Relaxed structures from a DFT study of the aqueous cleavage of the Si-O bond of Si(OH)-O at a corner of the prism Si6O9, on the edge between its two triangles, whose other corners bear H (a cluster model of SiO2) by water (helped by H3PO4); 3 further explicit waters

They can include metastable forms and fragments. Learned potentials proposed many of the starting structures.

The products' complex (17 H, 18 O, 1 P and 6 Si atoms, singlet), relaxed in B3LYP-D4 in a continuum of water:
42
pbc="F F F"
O -0.973 -3.239 -0.468
Si -0.965 -1.652 -0.829
O -1.259 -0.859 0.57
Si -2.486 0.085 1.111
O -1.967 1.622 1.26
Si -1.732 3.009 0.434
O -2.795 3.066 -0.822
Si -2.669 2.545 -2.377
O -3.354 1.069 -2.497
Si -3.537 -0.323 -1.667
O -3.639 0.018 -0.062
O -2.183 -1.238 -1.846
O -1.06 2.427 -2.681
Si 0.288 2.676 -1.773
O -0.241 3.006 -0.247
O 1.157 1.297 -1.795
O 2.68 -2.473 -0.333
O 3.567 -0.754 1.373
P 2.92 0.667 1.25
O 1.425 0.589 1.659
O 3.6 1.493 2.422
O 3.101 1.303 -0.085
O 0.984 -3.545 1.652
O 0.647 -1.308 3.134
O 0.476 -1.268 -1.464
H -0.765 -3.9 -1.145
H -2.999 -0.385 2.394
H -1.905 4.147 1.331
H -3.327 3.461 -3.303
H -4.725 -1.024 -2.143
H 1.059 3.815 -2.277
H 1.954 -2.054 -0.854
H 3.297 -2.86 -0.972
H 3.267 -1.431 0.673
H 1.951 1.274 -1.168
H 4.531 1.733 2.272
H 0.766 -2.153 2.617
H 1.696 -3.309 1.021
H 1.129 -0.182 2.29
H 1.198 -1.408 3.926
H 0.689 -0.315 -1.659
H 0.198 -3.623 1.077
